First-principles data

WC gives the tetragonal Ti3Sn (1 0 0) surface (#139) (8.0 Å thin film) an electronic density of states near the Fermi level (within about 0.2 eV) of 1.246 states/eV per atom.